DFT results

| formula | space group | case | functional | remark | result |
|---|---|---|---|---|---|
| monoclinic Al3YN4 | Cm | S replacing N, ordered compound, not a random alloy, Wyckoff site 2a, 4 × Al at d_avg = 2.02 Å | r2SCAN with HSE06 band edges + a hydrogenic model with r2SCAN's band mass | the host's gap may be too narrow; this method missed its lab check | (+/0) charge transition level above the VBM 3.67 eV; (+/0) charge transition level below the CBM 0.04 eV |
| tetragonal perovskite TiBaO3 | - | Co replacing Ba | DD-RSH-CAM | the perfect host is probably unstable at 0 K | Co–O nearest-neighbour bond length for charge -1 2.02 Å; off-center displacement of Co (charge state -1) 1.14 Å |
| cyclo[CCCHCHCH] adsorbed on Ru/Si-terminated CsCl-type RuSi(110) | - | - | r2SCAN+rVV10//rev-vdW-DF2 | the same calculation in rev-vdW-DF2 missed its lab check | E_f (vs. CH4(g), H2(g)) 7.32 eV |
| non-crystalline SiO2 with 4.1 surface OH groups per square nanometer | - | reaction O-H* + Ru(dmpd)2 → O-Ru(dmpd)* + Hdmpd (Ru(dmpd)2 = bis(2,4-dimethylpentadienyl)ruthenium), cell footprint 1.45 nm², gas pressure set to 10 Pa | transition-state theory on rev-vdW-DF2//r2SCAN+rVV10 | this method missed its lab check on sticking probabilities; a higher saddle may lie on the way; a lower path may exist; one patch of a glass that a learned potential made; the saddle may be that of another motion; the slab has a lower form | Arrhenius activation energy for reaction from the adsorbed state (250 °C) 1.31 eV; lg(k/s⁻¹) for the reaction starting from the adsorbed state, 250 °C -0.1; common logarithm of the rate coefficient for the reverse process (per second) at 250 °C 5.2; log10 γ (γ = reaction probability per collision) at 250 °C -8.4 |
| NH3-promoted aqueous-phase hydrolysis of the Si-O linkage in the Si(OSiH3)(OH)2-OSiH3 cluster representing SiO2 | - | plus 3 explicit H2O, etchant conc. 1 M, proceeding associatively | ωB97M-V/SMD//B3LYP-D4 | this method missed its lab check | electronic energy of the pre-reaction complex with respect to the separated reactants -57.0 kJ/mol; relative electronic energy of TS1 (Si–O formation and H transfer, separated reactants set to zero) -16.9 kJ/mol; electronic energy change on forming the intermediate adduct from the isolated reactants -51.6 kJ/mol; electronic energy of the second saddle point (Si-O breaking) relative to the separated-reactant asymptote -16.3 kJ/mol; electronic energy of the product complex relative to the isolated reactants -53.3 kJ/mol |
| diamond cubic Si | Fd-3m | interstitial Hf, charge 0, spin 1, about C3v symmetry, nucleus: Hf with 10 Si at 2.47 to 2.82 Å, part of the defect and with the most spin | HSE06 hybrid DFT | the ground state is unsure; sensitive to the k-mesh | local spin population from Voronoi analysis 0.505 electrons; s-orbital spin population in the atom's PAW sphere 0.003 electrons; atomic p spin population ρ_p (PAW sphere) 0.003 electrons; d-projected spin magnetization within the atom's PAW sphere 0.375 electrons |
| non-crystalline Ta2O5 with 4.7 surface OH groups per square nanometer | - | reaction [C5H7O2]* + Ru(EtCp)2 → EtCp* + [C5H7O2]Ru(EtCp)* (Ru(EtCp)2 = bis(ethylcyclopentadienyl)ruthenium) at a full inhibitor layer of acetylacetone (enol) (bound by Hacac + OH* → C5H7O2* + H2O; 3.1 per nm²), less one molecule per cell,, in-plane cell area 1.27 nm² | optB88-vdW//r2SCAN+rVV10 | not checked against measurements; one patch of a glass that a learned potential made; the slab has a lower form | reaction energy from the separated reactants to the adsorbed products 1.50 eV |
| non-crystalline In–Ga–Zn oxide with [In]:[Ga]:[Zn] = 5:1:3 | - | O atom (bonded to 3 In; 2.86 Å from the defect) at an O vacancy holding two H (charge +2; as one H on metal and a hydroxyl; the missing O was bonded to 3 In and 1 Zn; nearest metals In at 2.1 Å, In at 2.1 Å, In at 2.6 Å, Zn at 2.7 Å and In at 3.6 Å) | r2SCAN meta-GGA | such values missed their lab check; a learned potential made the glass; includes a lasting rearrangement of the glass | ¹⁷O quadrupole coupling constant (C_Q) 5.82 MHz; electric field gradient asymmetry parameter 0.44 |
| β-Si3N4 | P63/m | Nb on Si's site, in its lowest form at each charge | HSE06 hybrid DFT | the supercell may bias an open shell's anisotropy; not checked against measurements | sensitivity of the defect formation energy to biaxial tensile strain in the (001) plane, charge state -1, electron chemical potential at the VBM -232 meV/%; lowest slope of formation energy vs. tensile strain among defect orientations, uniaxial stress along [100], charge -1, Fermi level at the valence band maximum -163 meV/%; formation energy change per unit tensile strain under [100] uniaxial stress, highest value over orientations, q = -1, E_F at the valence band maximum -15 meV/% |
| dissociation of adsorbed CH3CH into adsorbed CH2CH and H on Ru(10-15) | - | - | r2SCAN+rVV10//rev-vdW-DF2 | not checked against measurements | ΔE of reaction with adsorbates at infinite separation -0.50 eV |
| near-interface O vacancy in Al2O3/4H-SiC(0001) | - | 4.8 Å deep in a-Al2O3 on Si-face 4H-SiC (0001), interface 1, 4 Al neighbours | HISS | one site in one model; a lower structure may be missing; the same calculation in HSE06 missed its lab check | defect effective U parameter centered on charge state +1 -0.41 eV |
| a free-standing (111) film of 5 cation layers cut from monoclinic (P21/c) HfO2 | - | at -1.5% biaxial strain, bare | r2SCAN+rVV10 | not checked against measurements | average cation Bader charge in cation layer 1 from the surface (averaged over both surfaces) 2.62 e; average cation Bader charge in cation layer 2 from the surface (averaged over both surfaces) 2.65 e; average cation Bader charge in cation layer 3 from the surface (averaged over both surfaces) 2.65 e |
| clean α-Al2O3(0001) surface | - | reaction AlCl3(py)2* + 3 H* (on O) → Al vacancy holding 3 H + AlCl3(py)2(g) (py = pyridine) at a top Al atom (originally bonded to 3 O), 1.37 nm² slab cell | HSE06-D3(BJ)//r2SCAN+rVV10 | not checked against measurements; a state may be metastable; crowded by its periodic images | desorption energy (E_des) of the etch product 3.05 eV |
| the reaction Me-amd* → CH3CNCH3* + CH3N* on Si-terminated IrSi(011) (axes b < a < c) | - | Me-amd: N,N'-dimethylacetamidinate | rev-vdW-DF2 | this method missed its lab check | activation energy (E_a) relative to the adsorbed reactant state 0.92 eV |
| TaN | P-62m | O trapped at a vacancy of N, O next to 5 Ta, including the vacancy's formation, O taken from O2 gas, removed N referred to the pure element | RPBE on rescaled r2SCAN geometries | not checked against measurements | solution energy without ZPE correction -0.56 eV; ZPE-corrected solution energy (ZPE from r2SCAN) -0.51 eV |
| bare amorphous InGaZnO4 substrate | - | surface O atom (bonded to Ga, In and Zn; 2.5 Å below the adsorbate-free surface's top heavy atom) beside reacted ZnEt2 (split into C2H5Zn (on O) and C2H5 (on In)), surface coverage 0.86 nm⁻² | r2SCAN on r2SCAN+rVV10 geometries | one small patch, and a learned potential made the glass; other products may be lower | O Bader charge (ground state) -1.27 e; Bader charge of O with the core hole (hole charge included) -0.81 e |
| m-phase ZrO2(001) on an amorphous SiO2 layer | - | Zr atom (bonded to 6 O at 1.91 to 2.22 Å; 1.7 Å into the monoclinic ZrO2 from the interface) in a stack | HSE06 hybrid DFT | one small model of the interface | ground-state IAO charge of Zr 1.56 e |
| amorphous In-Ga-Zn oxide (In:Ga:Zn = 3:1:2) | - | Zn atom (bonded to 4 O; 3.72 Å from the defect) at an O vacancy (charge 0; the missing O was bonded to 1 In, 1 Ga and 2 Zn; nearest metals Ga at 1.8 Å, Zn at 1.9 Å, Zn at 2.4 Å, In at 2.5 Å and In at 3.4 Å) | HSE06 on r2SCAN geometries | such values missed their lab check; a learned potential made the glass | ⁶⁷Zn quadrupolar coupling constant C_Q -29.0 MHz |
| HfO2-covered Si(001) | - | O atom (bonded to 3 Hf at 2.03 to 2.11 Å; 2.6 Å from the defect's centre; 5.2 Å into the amorphous HfO2 from the interface) at an O vacancy (charge 0; 4.2 Å into the amorphous HfO2 from the interface) in a stack | HSE06 ΔSCF | atoms' shifts narrowly missed their lab check; one small model of the interface | ΔE_B(O 1s) relative to the same atom in the defect-free system 0.01 eV |
| bond-breaking step that turns adsorbed Al(C2H5)2F into adsorbed Al(C2H5)2 plus fluorine adatom on Al/Rh-terminated RhAl(110) | - | - | RPBE//rev-vdW-DF2 | this method puts whole depositions too far uphill | ΔE of reaction with adsorbates at infinite separation 0.67 eV |
| perovskite phase of CaTiO3 | - | (001) epilayer on LaNiO3 with no strain relaxation, P21/m structure, pseudocubic coordinates with a ≤ b | r2SCAN+rVV10 | this method missed its lab check; r2SCAN+rVV10 missed a lab check of how strain shifts anatase's soft mode | soft TO mode frequency for E ∥ a 74 1/cm; b-axis soft-mode frequency 84 1/cm; wavenumber of the soft transverse optical phonon polarised along c 64 1/cm; relative weight of the soft mode in the phonon part of the permittivity (E ∥ a) 0.67; fraction of the b-axis ionic permittivity due to the soft mode 0.88; relative contribution of the soft mode to the lattice dielectric constant along c 0.94 |
| zincblende SiGe | F-43m | H in an interstitial position, ordered alloy, at the energy minimum of the migration path | DFT (PBEsol) | not checked against measurements | relaxation volume in charge state -1 with the Fermi level at the valence band maximum 0.4 Å^3; defect relaxation volume in charge state -1 at E_F = E_CBM 3.5 Å^3 |
| 4H-SiC | P63mc | Pd replacing C, Wyckoff 2b site, 4-fold coordinated by Si, mean neighbour distance 1.88 Å | DD-RSH-CAM | - | ZPL energy for hole capture by the +1 charge state 1.83 eV; E_rel (h⁺ capture at q = +1) 0.51 eV; average phonon energy ⟨ħω⟩ for hole trapping at a defect of charge +1 63 meV; classical barrier for nonradiative hole capture in charge state +1 0.86 eV; peak photon energy emitted if hole capture by the +1 charge state is radiative 1.32 eV; FWHM at 300 K of the luminescence from hole capture by a centre of charge +1 0.46 eV |
| cluster of 3 Mo atoms on a MoTe2 monolayer | - | no chemical reaction with the support | DFT (PBEsol) | the same calculation in r2SCAN+rVV10 missed its lab check; the flat form isn't level | energy of the heaped or upright form less the flat-lying form 0.27 eV |